Computed values

DFT (r2SCAN) predicts that FeB-type SiTi (+1% uniaxial strain along [010]) has a DOS within ~0.2 eV of E_F of 0.272 states/eV per atom, an energy difference ΔE with respect to the unstrained lattice of 0.988 meV atom⁻¹ and a σ_uniaxial (tensile > 0) of 2.281 GPa.

DFT (PBEsol) gives PdPtSiV (#26) a DOS within ~0.2 eV of E_F of 0.849 states/eV per atom, a spin polarization near the Fermi level of 28.86 % and a highest spin moment of any atom of 0.969 Bohr magnetons.

DFT (PBE) predicts that AgNi (#194) (remark: doubtful) has a DOS within ~0.2 eV of E_F of 0.999 states/eV per atom and a spin polarization near the Fermi level of -53.87 %.

DFT (PBE) gives Hf2Ag (I4/mmm) (at 3 GPa) a DOS within ~0.2 eV of E_F of 0.407 states/eV per atom and a Fermi velocity averaged over the Fermi surface of 4.791 10⁵ m/s.

PBE+D2 gives CoFe2Mn (#47) (remark: doubtful) a DOS within ~0.2 eV of E_F of 1.051 states/eV per atom, a Fermi velocity averaged over the Fermi surface of 2.924 10⁵ m/s, a spin polarization near the Fermi level of -21.02 % and a highest spin moment of any atom of 2.255 Bohr magnetons.

DFT (r2SCAN) predicts that FeMnPd6 (#225) (+1.5% biaxial strain in the (001) plane) has a DOS within ~0.2 eV of E_F of 0.632 states/eV per atom and a highest spin moment of any atom of 4.108 Bohr magnetons.

DFT (PBEsol) gives CoGeIr (#194) a DOS within ~0.2 eV of E_F of 0.699 states/eV per atom.

DFT (PBEsol) gives Cd3PBi (Cmme) (at 2 GPa) (remark: doubtful) a DOS within ~0.2 eV of E_F of 0.324 states/eV per atom.

WC gives Pb2Rh (#140) a DOS within ~0.2 eV of E_F of 0.540 states/eV per atom.

DFT (PBE) predicts that a nanosheet of NbSe2 (+0.5% biaxial strain in its plane) has a DOS within ~0.2 eV of E_F of 0.918 states/eV per atom, an energy difference ΔE with respect to the unstrained lattice of 0.602 meV atom⁻¹ and an avg. in-plane σ_2D (tension > 0) of 0.592 N/m.

DFT (PBE) gives Ni3Sb2Sn2 (#12) (-3% uniaxial strain along [001]) a DOS within ~0.2 eV of E_F of 0.399 states/eV per atom.

vdW-DF-cx predicts that CHfMoN (#160) has a DOS within ~0.2 eV of E_F of 0.390 states/eV per atom and a Fermi velocity averaged over the Fermi surface of 5.065 10⁵ m/s.